Calculated properties

Task: estimate the r2SCAN+rVV10 result for HfCp(NMe2)3 on bare Pd(111) (associative (non-dissociative) adsorption at 0.95 nm⁻²).
Answer: shortest bond from adsorbate N to surface Pd 2.17 angstrom, largest change in Hf–N bond distance upon adsorption 0.129 angstrom, largest change in Hf–C bond distance upon adsorption 0.093 angstrom and largest change in C–N bond distance upon adsorption 0.021 angstrom